Simulation summary

1. P-doped silica glass (PSG, atomic P/Si = 1/8, Si32P4O74 supercell), reaction P=O + NH3 → P(NH2)-OH of one molecule with one P=O bond, at one 1.45 Å bond picked for a low transition state, with the attacked P bonded to 4 O, and the double bond's O to 1 P, in the product: r²SCAN+rVV10 (remark: the glass is a bond-switching model) distance from the attacked P to the double bond's O 1.61 Å, distance from the attacked P to the molecule's N 1.73 Å, distance from the molecule's N to the transferred H 2.17 Å, distance from the double bond's O to the transferred H 0.97 Å